HSE06 gives tetragonal BaCaCu (P4/nmm, no. 129) a cell volume per atom of 35 A^3/atom.

PET-MAD-S 1.6+D3(BJ) (machine-learned potential) gives KNa3TiS4 (P-43m) a cell volume per atom of 31 A^3/atom.